Relaxed structures from a DFT study of an In vacancy near the interface of Al2O3 on As-terminated In0.5Ga0.5As(001)

They can include metastable forms and reference structures, such as a clean host or a free molecule. Learned potentials proposed many of the starting structures, and made any amorphous part.

A periodic cell (Al58As56Ga24H4In23O81, charge -2, net moment 1 μB), relaxed in HSE06:
246
Lattice="11.849 0 0 0 11.7451 0 -0.5169 -0.4714 31.2563" pbc="T T T"
As 0.917 0.795 0.24
As 7.936 2.137 0.226
As 4.135 4.705 0.197
As 8.121 7.791 0.279
As 10.676 4.855 0.419
H 5.241 5.733 0.383
As 0.666 6.548 0.562
As 3.431 9.424 0.722
As 9.61 9.73 0.674
In 5.773 8.755 1.642
Ga 2.661 11.601 1.631
In 11.667 2.723 1.682
In 5.739 2.934 1.706
Ga 8.603 0.079 1.837
Ga 2.617 5.688 1.922
Ga 9.013 5.962 1.855
In 11.68 8.677 2.004
As 4.141 1.33 3.054
As 7.425 4.404 3.095
As 4.206 7.157 3.191
As 7.32 10.166 3.219
As 10.232 1.181 3.282
As 1.432 4.073 3.304
As 1.455 10.208 3.366
As 10.137 7.268 3.549
Ga 8.781 2.753 4.503
In 5.707 11.642 4.64
In 5.771 5.695 4.693
Ga 2.844 8.633 4.694
Ga 2.785 2.635 4.769
In 11.757 5.625 4.771
Ga 8.777 8.833 4.876
As 1.299 0.982 5.863
As 10.324 10.425 5.909
As 7.369 1.351 6.067
As 4.189 4.187 6.143
As 10.072 4.173 6.138
As 7.349 7.217 6.148
As 1.458 7.192 6.178
As 4.187 10.132 6.156
In -0.076 2.6 7.421
In 11.608 8.77 7.482
Ga 2.741 11.628 7.527
Ga 8.809 11.566 7.462
In 5.796 2.751 7.61
Ga 2.814 5.683 7.577
Ga 8.732 5.719 7.57
In 5.773 8.669 7.633
As 10.103 1.306 9.007
As 1.412 4.184 8.98
As 10.104 7.213 9.026
As 1.437 10.106 9.044
As 7.406 10.171 9.032
As 4.172 1.281 9.063
As 7.362 4.27 9.073
As 4.16 7.158 9.054
In 11.667 5.67 10.447
In -0.16 -0.152 10.48
In 5.801 -0.157 10.529
Ga 2.806 2.785 10.477
Ga 8.772 2.789 10.463
In 5.735 5.714 10.541
Ga 2.782 8.615 10.494
Ga 8.733 8.684 10.501
As 1.406 1.366 11.96
As 7.396 1.385 11.983
As 4.149 4.225 12.032
As 10.113 4.204 12.004
As 1.384 7.134 11.962
As 7.331 7.214 11.98
As 4.214 10.047 11.953
As 10.116 10.15 12.01
Ga 2.823 -0.162 13.267
Ga 8.789 -0.041 13.439
Ga 8.685 5.696 13.363
In 5.818 2.818 13.51
Ga 2.698 5.659 13.454
In -0.159 8.631 13.458
In 5.772 8.633 13.549
In -0.142 2.784 13.554
As 4.16 1.244 14.782
As 9.995 7.128 14.849
As 1.454 10.231 14.788
As 4.036 7.113 14.918
As 7.43 10.258 14.868
As 7.332 4.406 15.03
As 10.153 1.336 15.118
As 1.4 4.236 15.127
In 5.65 -0.214 16.341
Ga 8.81 8.773 16.283
Ga 2.873 8.854 16.257
Ga 2.795 2.519 16.402
Ga 8.714 2.918 16.435
In 11.54 5.781 16.463
In -0.059 -0.238 16.569
In 5.543 5.716 16.552
As 0.756 7.979 17.479
As 6.596 7.974 17.508
H 8.441 0.331 17.745
As 2.132 0.575 17.787
As 7.33 1.366 17.757
As 4.57 3.519 17.768
As 10.662 9.473 17.89
As 4.699 9.603 17.856
As 9.995 4.526 18.251
H 1.073 7.682 18.931
Al 3.01 3.97 19.446
O 9.612 -0.218 19.76
O 1.413 4.684 19.767
O 6.888 5.92 19.843
Al -0.166 3.772 19.873
Al 6.922 7.862 19.906
O -0.005 1.984 19.976
Al 8.645 5.731 19.984
Al 1.565 1.067 20.079
Al 7.471 1.758 20.183
O 6.949 9.632 20.202
O 4.525 0.372 20.335
O 8.783 7.507 20.409
Al 10.405 1.074 20.518
O 9.132 2.354 20.54
Al 8.338 10.691 20.522
O 3.827 5.187 20.566
Al 5.63 10.839 20.625
O 2.746 2.514 20.655
O 6.109 2.805 20.719
Al 4.503 1.99 20.757
O 7.13 0.184 20.947
Al 5.481 5.769 20.884
Al 2.138 5.861 21.053
O 5.456 7.534 21.097
O 1.12 -0.103 21.287
O 2.642 7.541 21.419
O 11.151 3.89 21.601
O 8.747 4.981 21.617
O 0.401 6.407 21.614
Al 9.836 8.268 21.675
O -0.312 8.904 21.859
O 9.135 9.899 21.889
Al 9.34 3.345 22.032
Al 4.15 8.339 22.026
O 4.742 10.056 22.027
O 10.501 0.766 22.297
O 6.244 5.144 22.409
Al 1.088 7.876 22.394
Al 0.637 10.422 22.381
O 4.416 2.68 22.496
Al 6.183 3.342 22.47
O 1.999 4.785 22.508
Al 0.2 5.003 22.643
O 7.802 2.575 22.668
Al 2.72 3.219 22.749
Al 7.922 5.91 22.934
O 9.259 7.192 22.998
O 1.927 9.424 23.037
Al 9.726 10.866 23.243
Al 11.42 1.868 23.346
O 1.242 2.456 23.307
Al 4.793 11 23.593
O 10.114 3.027 23.686
O 4.104 7.745 23.73
O 5.891 0.772 23.757
O 11.399 10.743 23.836
O 8.463 0.041 24.028
Al 7.47 1.505 24.034
O 3.541 0.533 24.127
O 1.239 7.326 24.089
O 6.113 3.176 24.317
O -0.402 5.197 24.325
O 7.077 7.059 24.257
O 8.317 4.872 24.395
O 6.126 10.033 24.388
Al 4.635 1.962 24.451
O 9.035 9.455 24.527
O 3.224 3.315 24.616
Al 8.795 7.732 24.641
Al 2.574 8.594 24.578
Al 5.378 7.198 24.811
Al 9.964 4.312 24.921
O 3.763 9.989 24.857
O -0.004 1.402 25.004
Al 7.705 10.468 24.977
Al 6.673 4.655 25.113
Al 1.534 2.403 25.217
O 5.098 5.492 25.272
Al 0.811 6.128 25.327
Al -0.13 -0.271 25.419
Al 3.024 -0.28 25.687
O 7.889 1.689 25.817
Al 3.581 4.628 25.823
O 2.462 5.917 25.944
O 1.359 10.751 25.939
O 9.578 6.997 25.964
Al 5.316 9.862 26.01
O 0.982 3.691 26.242
O 2.467 1.317 26.286
O 4.934 2 26.265
O 5.312 8.107 26.337
O 2.229 8.451 26.333
O 10.324 0.076 26.496
O 9.854 3.47 26.464
Al 9.505 1.69 26.637
O 7.108 10.253 26.606
Al 6.545 2.359 26.773
O 6.817 4.122 26.757
O 0.288 6.752 26.892
O 4.412 11.119 26.892
Al 10.575 7.569 27.274
O 11.141 9.274 27.277
Al 1.136 9.571 27.36
O 3.489 3.871 27.458
Al 2.119 6.989 27.503
Al 3.487 2.052 27.56
Al 1.105 3.683 27.982
Al 10.627 10.847 28.009
Al 5.178 7.634 28.081
Al 9.686 3.724 28.346
O 3.816 6.532 28.254
Al 7.699 10.017 28.273
O 6.888 2.01 28.417
O 9.368 1.953 28.394
Al 6.752 4.884 28.355
O 6.574 6.615 28.441
O 8.439 8.468 28.357
O 0.47 11.15 28.373
O 1.85 2.148 28.614
O 11.354 4.108 28.688
O 1.661 5.32 28.704
O 1.768 8.467 28.675
O 9.04 11.134 28.714
Al 4.74 11.227 28.666
O 8.457 4.94 28.762
O 4.668 9.163 28.821
O 4.455 1.35 28.904
O 10.352 6.759 28.856
Al 3.611 4.899 28.995
O 6.536 11.152 29.018
Al 8.452 6.886 29.146
Al 7.973 0.809 29.238
O 5.42 4.113 29.192
O 2.967 11.057 29.2
Al 1.542 0.482 29.381
Al -0.113 5.712 29.438
Al 3.025 9.301 29.64
Al 5.676 2.377 29.715
H 9.589 9.418 30.515

A periodic cell (Al58As56Ga24H4In23O81, charge -3), relaxed in HSE06:
246
Lattice="11.849 0 0 0 11.7451 0 -0.5169 -0.4714 31.2563" pbc="T T T"
As 0.902 0.717 0.239
As 7.924 2.125 0.246
As 4.13 4.651 0.186
As 8.141 7.782 0.267
As 10.649 4.773 0.409
H 5.245 5.663 0.398
As 0.631 6.483 0.56
As 3.417 9.273 0.646
As 9.649 9.698 0.701
In 5.761 8.734 1.592
In 11.666 2.649 1.687
In 5.699 2.841 1.75
Ga 2.488 11.319 1.732
Ga 8.999 5.92 1.834
Ga 8.612 0.025 1.867
Ga 2.607 5.656 1.906
In 11.755 8.647 2.032
As 4.042 1.234 3.026
As 7.378 4.387 3.087
As 4.179 7.157 3.165
As 7.276 10.139 3.219
As 10.198 1.169 3.323
As 1.408 4.05 3.3
As 10.115 7.244 3.52
As 1.2 10.28 3.577
Ga 8.737 2.757 4.497
Ga 2.748 8.675 4.582
In 5.653 11.632 4.631
In 5.719 5.694 4.677
Ga 2.755 2.597 4.755
In 11.728 5.614 4.766
Ga 8.758 8.813 4.853
As 1.245 1.003 5.906
As 10.286 10.425 5.912
As 7.329 1.336 6.061
As 4.153 4.171 6.135
As 10.038 4.17 6.143
As 7.315 7.208 6.138
As 4.13 10.108 6.134
As 1.447 7.186 6.152
In -0.102 2.627 7.446
In 11.592 8.755 7.45
Ga 2.712 11.619 7.515
Ga 8.764 11.552 7.457
In 5.764 2.744 7.597
Ga 2.779 5.678 7.558
Ga 8.699 5.719 7.56
In 5.731 8.671 7.606
As 10.066 1.302 9.006
As 1.389 4.201 9.003
As 4.132 7.153 9.046
As 10.076 7.215 9.019
As 1.406 10.096 9.04
As 7.363 10.161 9.035
As 4.141 1.278 9.063
As 7.332 4.262 9.07
In 11.636 5.682 10.449
In 5.769 -0.157 10.526
In 11.66 -0.157 10.466
Ga 2.78 2.783 10.475
Ga 8.743 2.783 10.459
In 5.707 5.71 10.528
Ga 2.755 8.61 10.484
Ga 8.702 8.68 10.491
As 1.379 1.358 11.959
As 7.37 1.381 11.987
As 4.125 4.224 12.036
As 10.086 4.202 12.005
As 1.361 7.134 11.97
As 7.304 7.207 11.979
As 4.184 10.043 11.954
As 10.09 10.147 12.008
Ga 2.797 -0.165 13.268
Ga 8.766 -0.044 13.435
Ga 8.662 5.693 13.36
In -0.163 2.782 13.548
In 5.796 2.817 13.508
Ga 2.676 5.657 13.454
In -0.183 8.633 13.456
In 5.748 8.631 13.541
As 4.141 1.241 14.785
As 9.973 7.125 14.849
As 1.432 10.228 14.795
As 4.014 7.112 14.923
As 7.409 10.254 14.869
As 7.314 4.403 15.034
As 10.135 1.332 15.118
As 1.38 4.23 15.131
In 5.632 -0.217 16.342
Ga 8.789 8.768 16.28
Ga 2.855 8.854 16.263
Ga 2.779 2.515 16.405
Ga 8.698 2.913 16.433
In 5.527 5.716 16.549
In 11.523 5.779 16.46
In -0.078 -0.239 16.572
As 0.735 7.978 17.484
As 6.579 7.973 17.513
H 8.432 0.325 17.744
As 2.116 0.569 17.789
As 7.321 1.36 17.763
As 4.56 3.517 17.766
As 10.639 9.47 17.891
As 4.684 9.602 17.864
As 9.99 4.526 18.26
H 1.044 7.673 18.938
Al 3.01 3.971 19.448
O 9.619 -0.208 19.766
O 1.415 4.69 19.77
O 6.893 5.921 19.846
Al -0.166 3.781 19.88
Al 6.924 7.865 19.906
O -0.002 1.994 19.982
Al 8.648 5.732 19.991
Al 1.566 1.074 20.08
Al 7.477 1.76 20.188
O 6.956 9.637 20.2
O 4.534 0.378 20.337
O 8.784 7.51 20.412
Al 10.41 1.083 20.528
O 9.136 2.361 20.549
Al 8.345 10.695 20.523
O 2.749 2.512 20.641
O 3.83 5.19 20.564
Al 5.638 10.844 20.628
O 6.116 2.807 20.722
Al 4.504 1.996 20.756
Al 5.484 5.772 20.886
O 7.137 0.186 20.952
Al 2.142 5.864 21.054
O 5.459 7.538 21.095
O 1.119 -0.095 21.289
O 2.646 7.546 21.41
O 11.155 3.897 21.61
O 8.75 4.984 21.625
O 0.406 6.409 21.615
Al 9.84 8.272 21.676
O -0.307 8.91 21.854
O 9.141 9.903 21.89
Al 9.345 3.35 22.045
Al 4.153 8.345 22.021
O 4.752 10.06 22.028
O 10.507 0.776 22.305
O 6.247 5.146 22.41
Al 1.094 7.883 22.386
Al 0.639 10.429 22.384
O 4.417 2.691 22.492
Al 6.187 3.343 22.473
O 2.009 4.795 22.513
O 7.809 2.58 22.677
Al 0.207 5.008 22.652
Al 2.73 3.234 22.776
Al 7.926 5.913 22.942
O 9.268 7.195 22.998
O 1.936 9.431 23.025
Al 9.727 10.868 23.25
O 1.246 2.472 23.313
Al 11.427 1.876 23.355
Al 4.802 11.005 23.597
O 10.122 3.035 23.699
O 4.108 7.744 23.721
O 5.898 0.779 23.757
O 11.401 10.74 23.839
O 8.469 0.049 24.035
Al 7.474 1.514 24.048
O 3.549 0.539 24.129
O 1.242 7.338 24.079
O 7.083 7.069 24.243
O 6.117 3.177 24.317
O -0.396 5.203 24.332
O 8.319 4.876 24.405
O 6.136 10.044 24.39
Al 4.645 1.963 24.465
O 9.04 9.462 24.523
O 3.235 3.317 24.623
Al 8.801 7.738 24.64
Al 2.581 8.602 24.571
Al 5.383 7.194 24.8
Al 9.97 4.317 24.943
O 3.773 9.991 24.851
O 0.014 1.391 25
Al 7.713 10.474 24.985
Al 6.678 4.646 25.125
Al 1.541 2.396 25.229
O 5.105 5.49 25.27
Al 0.809 6.154 25.325
Al -0.126 -0.276 25.428
Al 3.035 -0.279 25.689
O 7.891 1.69 25.831
Al 3.584 4.63 25.835
O 2.457 5.913 25.934
O 1.372 10.746 25.924
O 9.588 7.002 25.957
Al 5.327 9.858 26.014
O 2.48 1.315 26.293
O 4.945 2.005 26.272
O 0.988 3.676 26.254
O 5.323 8.102 26.319
O 2.241 8.447 26.319
O 10.334 0.088 26.507
O 9.859 3.472 26.484
O 7.121 10.24 26.61
Al 9.507 1.698 26.663
Al 6.551 2.355 26.802
O 6.822 4.118 26.767
O 0.287 6.773 26.885
O 4.429 11.127 26.882
Al 10.565 7.586 27.282
O 11.149 9.288 27.27
Al 1.147 9.57 27.352
O 3.491 3.869 27.465
Al 2.124 6.987 27.502
Al 3.492 2.049 27.577
Al 1.122 3.679 27.992
Al 10.648 10.859 28.026
Al 5.191 7.629 28.065
O 3.831 6.526 28.237
O 8.485 8.459 28.333
Al 7.723 10.006 28.276
O 6.9 2.009 28.44
O 9.38 1.95 28.418
Al 9.7 3.719 28.401
Al 6.766 4.891 28.362
O 6.591 6.623 28.426
O 0.499 11.152 28.356
O 1.864 2.142 28.628
O -0.474 4.107 28.696
O 1.67 5.336 28.69
O 1.782 8.468 28.655
O 9.053 11.131 28.719
Al 4.758 11.227 28.663
O 8.469 4.948 28.765
O 4.693 9.169 28.776
O 4.475 1.349 28.904
O 10.372 6.756 28.856
Al 3.628 4.902 29.006
O 6.554 11.142 29.016
O 5.433 4.121 29.191
Al 8.477 6.887 29.158
O 2.993 11.051 29.199
Al 7.975 0.798 29.269
Al 1.56 0.466 29.406
Al -0.089 5.716 29.437
Al 3.056 9.288 29.622
Al 5.681 2.385 29.744
H 9.585 9.44 30.534

A periodic cell (Al58As56Ga24H4In23O81, charge +3), relaxed in HSE06:
246
Lattice="11.849 0 0 0 11.7451 0 -0.5169 -0.4714 31.2563" pbc="T T T"
As 8.066 2.098 0.236
As 4.201 4.736 0.187
As 0.709 6.32 0.227
As 0.954 0.757 0.286
As 8.109 7.775 0.276
As 10.598 4.765 0.353
H 5.258 5.815 0.376
As 9.553 9.776 0.567
As 3.374 9.527 0.814
Ga 2.963 0.102 1.35
In 11.531 8.331 1.447
In 11.794 2.775 1.598
In 5.835 3.045 1.613
In 5.772 8.769 1.583
Ga 8.553 0.083 1.775
Ga 2.609 5.674 1.818
Ga 9.074 5.976 1.885
As 4.239 1.432 3.01
As 7.483 4.432 3.12
As 4.217 7.13 3.114
As 7.279 10.226 3.173
As 10.17 1.367 3.254
As 1.419 4.147 3.267
As 10.271 7.38 3.508
As 11.667 11.539 4.499
In 5.718 -0.043 4.629
Ga 2.826 2.741 4.643
Ga 8.727 2.866 4.668
In 5.788 5.7 4.696
Ga 8.733 8.868 4.713
In 11.766 5.657 4.771
Ga 3.156 8.333 4.936
As 1.258 1.238 5.995
As 7.307 1.426 6.095
As 4.161 4.216 6.141
As 7.339 7.32 6.099
As 4.142 10.208 6.099
As 10.166 10.387 6.099
As 10.04 4.316 6.167
As 1.448 7.191 6.204
Ga 8.698 0.022 7.6
In 11.637 2.801 7.594
Ga 2.822 5.697 7.65
Ga 8.67 5.83 7.609
In 11.689 8.763 7.611
Ga 2.684 11.583 7.596
In 5.748 2.822 7.682
In 5.758 8.739 7.653
As 4.099 1.315 9.035
As 1.402 4.26 9.042
As 10.06 7.283 9.039
As 7.378 10.238 9.037
As 10.07 1.381 9.094
As 7.327 4.351 9.081
As 4.165 7.209 9.051
As 1.408 10.162 9.123
Ga 2.776 2.816 10.537
Ga 8.71 2.876 10.537
In 11.627 5.747 10.519
In 5.75 -0.1 10.568
In 11.652 -0.095 10.591
In 5.711 5.772 10.606
Ga 2.793 8.636 10.559
Ga 8.703 8.755 10.563
As 1.384 1.418 11.999
As 7.345 1.439 11.993
As 4.128 4.257 12.039
As 10.083 4.261 12.027
As 1.365 7.192 11.982
As 7.313 7.273 11.998
As 4.205 10.081 11.971
As 10.076 10.191 12.049
Ga 2.804 -0.131 13.3
Ga 8.658 5.747 13.41
Ga 8.743 0.015 13.484
Ga 2.672 5.69 13.481
In -0.184 8.673 13.518
In -0.177 2.833 13.608
In 5.79 2.864 13.568
In 5.758 8.672 13.61
As 4.135 1.274 14.79
As 1.435 10.273 14.8
As 4.014 7.14 14.917
As 9.976 7.165 14.874
As 7.399 10.304 14.893
As 7.311 4.448 15.046
As 10.119 1.372 15.128
As 1.376 4.286 15.134
Ga 8.779 8.809 16.311
Ga 2.848 8.88 16.268
In 5.611 -0.172 16.381
Ga 2.767 2.557 16.408
Ga 8.696 2.961 16.474
In 11.519 5.812 16.503
In -0.084 -0.202 16.593
In 5.506 5.742 16.579
As 0.745 8.009 17.48
As 6.575 7.989 17.505
H 8.425 0.343 17.714
As 4.554 3.531 17.749
As 2.129 0.595 17.77
As 7.316 1.38 17.753
As 10.647 9.504 17.897
As 4.673 9.613 17.85
As 9.992 4.506 18.243
H 1.078 7.735 18.932
Al 3 3.955 19.453
O 9.571 -0.251 19.735
O 1.396 4.654 19.777
O 6.861 5.9 19.835
Al -0.17 3.727 19.879
Al 6.896 7.837 19.913
O -0.013 1.938 19.968
Al 8.618 5.709 19.969
Al 1.562 1.03 20.083
Al 7.451 1.734 20.187
O 6.911 9.605 20.2
O 4.486 0.333 20.32
O 8.762 7.481 20.391
Al 10.382 1.034 20.488
O 9.121 2.323 20.516
Al 8.302 10.662 20.515
O 3.809 5.153 20.582
Al 5.598 10.808 20.628
O 2.742 2.493 20.68
O 6.08 2.783 20.707
Al 4.494 1.942 20.769
O 7.096 0.159 20.94
Al 5.46 5.741 20.888
Al 2.115 5.825 21.076
O 5.432 7.503 21.108
O 1.133 -0.152 21.279
O 2.608 7.498 21.461
O 11.146 3.835 21.61
O 8.736 4.941 21.591
O 0.374 6.358 21.652
Al 9.816 8.238 21.66
O -0.329 8.86 21.868
O 9.115 9.868 21.875
Al 9.327 3.306 22.008
Al 4.121 8.299 22.036
O 4.705 10.021 22.027
O 10.489 0.72 22.27
O 6.234 5.112 22.416
Al 1.046 7.817 22.447
Al 0.637 10.37 22.362
O 4.417 2.618 22.513
Al 6.171 3.31 22.461
O 1.987 4.737 22.527
O 7.782 2.535 22.641
Al 2.707 3.161 22.693
Al 0.19 4.948 22.663
Al 7.915 5.867 22.907
O 9.227 7.156 22.978
O 1.894 9.366 23.076
Al 9.734 10.86 23.195
Al 11.414 1.829 23.313
O 1.244 2.394 23.294
Al 4.774 10.956 23.583
O 10.091 2.968 23.668
O 5.889 0.716 23.768
O 4.077 7.713 23.756
O 11.4 10.72 23.816
O 8.462 -0.001 24.007
Al 7.471 1.459 24.004
O 3.53 0.488 24.137
O 1.186 7.274 24.171
O 6.109 3.14 24.325
O 7.064 6.992 24.296
Al 4.634 1.919 24.425
O 8.312 4.833 24.37
O 11.44 5.135 24.358
O 6.101 9.966 24.373
O 9.025 9.409 24.536
O 3.219 3.263 24.613
Al 8.783 7.692 24.617
Al 2.552 8.545 24.586
Al 5.366 7.178 24.821
Al 9.939 4.259 24.878
O 3.741 9.947 24.884
Al 7.688 10.425 24.931
O -0.025 1.392 25.002
Al 6.656 4.656 25.071
Al 1.544 2.369 25.183
O 5.071 5.47 25.276
Al -0.122 -0.296 25.379
Al 0.783 6.038 25.402
Al 3.007 -0.318 25.685
O 7.916 1.653 25.793
Al 3.569 4.587 25.788
O 9.608 6.969 25.935
O 2.457 5.889 25.996
Al 5.299 9.84 25.992
O 1.341 10.726 25.98
O 1.022 3.67 26.231
O 2.453 1.282 26.295
O 4.958 1.912 26.26
O 9.857 3.44 26.434
O 5.308 8.09 26.368
O 2.191 8.407 26.356
O 10.349 0.036 26.485
Al 9.544 1.656 26.569
O 7.087 10.269 26.582
Al 6.571 2.337 26.713
O 6.811 4.104 26.727
O 4.379 11.058 26.931
O 0.262 6.619 27.107
Al 10.489 7.606 27.265
O 11.157 9.243 27.293
O 3.555 3.809 27.43
Al 1.139 9.534 27.374
Al 3.543 1.995 27.506
Al 2.224 6.979 27.497
Al 1.132 3.593 27.966
Al 10.644 10.832 27.977
Al 5.217 7.623 28.098
Al 7.7 10.02 28.218
Al 9.696 3.697 28.268
Al 6.763 4.836 28.321
O 3.865 6.512 28.285
O 8.419 8.457 28.322
O 9.398 1.916 28.353
O 6.917 2.013 28.395
O 0.471 11.096 28.44
O 6.6 6.576 28.461
O 1.868 2.093 28.64
O 11.364 4.112 28.602
O 1.762 5.209 28.673
O 1.804 8.426 28.712
O 9.064 11.1 28.706
Al 4.762 11.19 28.673
O 8.463 4.893 28.75
O 10.274 6.773 28.832
O 4.468 1.315 28.915
Al 3.636 4.848 28.928
Al -0.031 5.814 28.945
O 4.693 9.123 28.916
O 6.565 11.155 29.022
Al 8.416 6.849 29.068
Al 8.031 0.805 29.155
O 5.445 4.082 29.214
Al 1.567 0.444 29.35
O 2.994 11.033 29.278
Al 5.695 2.344 29.644
Al 3.039 9.276 29.67
H 9.359 9.502 30.371

A periodic cell (Al58As56Ga24H4In23O81, charge +1), relaxed in HSE06:
246
Lattice="11.849 0 0 0 11.7451 0 -0.5169 -0.4714 31.2563" pbc="T T T"
As 4.162 4.611 0.157
As 0.981 0.759 0.287
As 8.088 2.028 0.28
As 8.311 7.851 0.315
As 10.683 4.825 0.43
H 5.218 5.685 0.372
As 0.645 6.539 0.527
As 3.547 9.571 0.768
As 9.961 9.668 0.846
Ga 3.016 0.109 1.313
In 5.915 8.749 1.53
In 11.816 2.769 1.63
In 5.855 2.967 1.623
Ga 8.677 11.659 1.741
Ga 2.597 5.638 1.785
Ga 9.094 5.996 1.874
In 0.438 8.661 2.375
As 4.212 1.416 3.027
As 4.212 7.13 2.995
As 7.446 4.444 3.09
As 10.131 1.36 3.244
As 7.295 10.204 3.211
As 1.395 4.163 3.308
As 10.233 7.362 3.505
Ga 2.621 8.47 4.371
As 11.602 11.549 4.518
Ga 2.782 2.732 4.642
Ga 8.645 2.846 4.625
In 5.697 5.718 4.622
In 5.633 11.615 4.627
Ga 8.699 8.784 4.727
In 11.642 5.63 4.804
As 3.918 10.086 5.898
As 1.21 1.235 6.004
As 7.24 1.375 6.06
As 4.129 4.211 6.122
As 1.418 7.17 6.123
As 7.251 7.279 6.095
As 10.109 10.353 6.106
As 9.946 4.249 6.18
In 5.582 8.725 7.502
In 11.663 8.703 7.541
Ga 2.652 11.519 7.495
Ga 8.629 -0.015 7.572
In 5.704 2.794 7.638
In 11.574 2.773 7.585
Ga 2.763 5.705 7.58
Ga 8.592 5.799 7.586
As 4.041 1.278 8.979
As 1.353 4.255 9.005
As 4.096 7.194 9.022
As 10.005 7.261 9.001
As 7.256 10.183 8.952
As 10.008 1.34 9.081
As 7.269 4.315 9.074
As 1.36 10.132 9.074
In 5.695 -0.124 10.506
In 11.611 -0.133 10.543
Ga 2.721 2.789 10.477
Ga 8.662 2.846 10.512
In 11.576 5.732 10.475
Ga 2.731 8.623 10.517
Ga 8.622 8.732 10.486
In 5.651 5.758 10.56
As 4.153 10.068 11.938
As 1.338 1.392 11.964
As 7.291 1.406 11.963
As 4.075 4.232 12.002
As 10.042 4.24 12
As 1.314 7.171 11.96
As 7.261 7.249 11.965
As 10.012 10.162 11.997
Ga 2.764 -0.143 13.271
Ga 8.701 -0.011 13.442
Ga 2.631 5.669 13.447
Ga 8.616 5.727 13.372
In 5.745 2.845 13.526
In 11.608 8.658 13.472
In -0.211 2.816 13.571
In 5.712 8.663 13.563
As 4.103 1.256 14.773
As 9.932 7.144 14.846
As 1.389 10.255 14.767
As 3.979 7.123 14.886
As 7.361 10.286 14.866
As 7.276 4.425 15.02
As 10.085 1.352 15.098
As 1.344 4.262 15.113
Ga 2.819 8.87 16.232
Ga 8.739 8.789 16.279
In 5.586 -0.188 16.364
Ga 2.748 2.542 16.396
Ga 8.665 2.938 16.448
In 5.481 5.736 16.547
In 11.489 5.799 16.468
In -0.113 -0.214 16.568
As 0.708 8.001 17.451
As 6.548 7.98 17.498
H 8.412 0.329 17.717
As 4.546 3.529 17.724
As 2.099 0.58 17.757
As 7.301 1.364 17.762
As 4.638 9.598 17.831
As 10.607 9.491 17.865
As 9.988 4.506 18.243
H 1.033 7.715 18.903
Al 3.023 3.955 19.45
O 9.61 -0.223 19.745
O 1.423 4.668 19.77
O 6.888 5.916 19.831
Al -0.153 3.755 19.871
Al 6.92 7.855 19.904
O 0.005 1.968 19.972
Al 8.643 5.724 19.981
Al 1.574 1.052 20.073
Al 7.473 1.746 20.197
O 6.946 9.63 20.184
O 4.539 0.345 20.325
O 8.785 7.5 20.402
Al 10.409 1.063 20.51
O 9.138 2.345 20.532
Al 8.347 10.677 20.516
O 2.769 2.489 20.64
O 3.84 5.166 20.568
O 6.101 2.788 20.723
Al 5.653 10.834 20.663
Al 4.509 1.952 20.786
Al 5.49 5.759 20.886
O 7.146 0.173 20.968
Al 2.154 5.841 21.062
O 5.468 7.525 21.102
O 1.144 -0.123 21.278
O 2.658 7.519 21.436
O 11.16 3.874 21.598
O 8.754 4.968 21.608
O 0.418 6.389 21.623
Al 9.848 8.254 21.672
O -0.295 8.886 21.863
O 9.147 9.885 21.882
Al 9.35 3.333 22.025
Al 4.163 8.323 22.038
O 4.76 10.042 22.047
O 10.512 0.75 22.29
O 6.255 5.131 22.413
Al 1.102 7.854 22.409
Al 0.663 10.402 22.371
O 4.425 2.648 22.517
Al 6.192 3.33 22.474
O 2.011 4.757 22.516
Al 0.212 4.983 22.642
O 7.81 2.561 22.665
Al 2.734 3.198 22.769
Al 7.936 5.896 22.93
O 9.274 7.174 22.994
O 1.945 9.404 23.05
Al 9.75 10.861 23.225
Al 11.433 1.847 23.346
O 1.263 2.419 23.326
Al 4.814 10.979 23.61
O 10.126 3.007 23.681
O 4.125 7.729 23.747
O 5.914 0.75 23.774
O 11.425 10.737 23.826
O 8.492 0.026 24.037
Al 7.495 1.486 24.032
O 1.261 7.305 24.111
O 3.564 0.513 24.151
O 6.129 3.162 24.331
O -0.374 5.17 24.332
O 7.1 7.037 24.273
O 8.338 4.855 24.392
O 6.149 10.01 24.401
Al 4.662 1.94 24.46
O 9.062 9.435 24.534
O 3.245 3.29 24.635
Al 8.822 7.713 24.638
Al 2.597 8.572 24.582
Al 5.405 7.187 24.822
Al 9.983 4.298 24.904
O 3.784 9.968 24.879
O -0.011 1.397 25.025
Al 7.734 10.449 24.978
Al 6.698 4.645 25.114
Al 1.549 2.379 25.227
O 5.125 5.48 25.292
Al 0.842 6.091 25.337
Al -0.11 -0.291 25.407
Al 3.042 -0.303 25.698
O 7.923 1.676 25.824
Al 3.615 4.607 25.821
O 2.497 5.896 25.963
O 9.607 6.974 25.965
Al 5.343 9.847 26.016
O 1.371 10.74 25.968
O 2.484 1.295 26.308
O 4.972 1.97 26.288
O 1.014 3.671 26.259
O 2.255 8.434 26.347
O 5.347 8.093 26.362
O 10.346 0.037 26.497
O 9.889 3.458 26.453
Al 9.556 1.669 26.605
O 7.134 10.253 26.617
Al 6.587 2.348 26.781
O 6.85 4.113 26.769
O 0.329 6.706 26.925
O 4.432 11.095 26.914
Al 10.615 7.541 27.257
O 11.177 9.24 27.28
Al 1.16 9.541 27.363
O 3.536 3.843 27.463
Al 2.17 6.975 27.494
Al 3.532 2.026 27.551
Al 1.128 3.65 27.993
Al 10.644 10.808 27.994
Al 5.222 7.622 28.097
Al 9.718 3.715 28.298
O 3.857 6.519 28.278
Al 7.724 10.014 28.277
O 9.402 1.937 28.373
Al 6.795 4.874 28.363
O 8.458 8.47 28.384
O 0.472 11.116 28.417
O 6.925 2.018 28.451
O 6.616 6.605 28.501
O 1.871 2.121 28.64
O -0.472 4.096 28.699
O 1.712 5.278 28.722
O 1.805 8.444 28.698
O 9.079 11.113 28.737
Al 4.777 11.21 28.672
O 8.5 4.924 28.777
O 10.382 6.751 28.85
O 4.481 1.332 28.929
O 4.704 9.145 28.863
Al 3.642 4.874 28.97
O 6.571 11.161 29.033
Al 8.497 6.881 29.132
Al 8.037 0.804 29.208
O 5.469 4.102 29.22
O 2.99 11.047 29.213
Al 1.562 0.458 29.345
Al -0.055 5.718 29.376
Al 3.057 9.292 29.635
Al 5.694 2.366 29.702
H 9.758 9.517 30.659
